DFT results

According to LAK on r²SCAN geometries, F-substituted α-Ga2O3 (R-3c) ([F] = 2.6×10²¹ cm⁻³, 4.17% of O sites) (periodic array of neutral dopants, at the undoped r2SCAN lattice, no spin-orbit coupling) (remark: the same calculation in HSE06 missed its lab check) has a computed change in the gap between the host-like VBM and CBM on doping of -0.130 eV.
At the DFT-r2SCAN level, Ge substituting for Ta in tetragonal Ta4N5 (No. 87) (remark: not checked against measurements) shows a defect formation energy of dissolved Ge, chemical potentials fixed by bulk Ge and bulk Ta of 4.64 eV.
At the harmonic transition-state theory on optB88-vdW//rev-vdW-DF2 level, the surface step Ir(acac)(CO)2* → Ir(acac)(CO)* + CO* on H-precovered Ir(211) (5.5 H/nm²) (1.82 nm² cell, acac: acetylacetonate) (remark: the same calculation in rev-vdW-DF2 missed its lab check on clean surfaces' barriers; an adsorbed state may be short-lived; may be too fast, as any rise to the separated fragments isn't counted) shows a log10(k_f/s⁻¹) at 200 °C of 12.7, a log10(k_f/s⁻¹) at 300 °C of 12.7 and a log10(k_f/s⁻¹) at 400 °C of 12.7.
According to r²SCAN+rVV10, a single Ti adatom on Au(100) (remark: the adatom is metastable, as it's lower once it enters or rearranges the surface; functionals disagree on its spin) has a minimum adatom–Au distance in the ground-state adsorption geometry of 2.59 Å, a perpendicular height over the clean surface's highest atom, in the most favorable site of 1.36 Å, a net atomic charge from Bader analysis at the most stable site of 1.35 e and a size of the adatom's Hirshfeld spin moment at its lowest-energy binding site of 1.49 Bohr magnetons.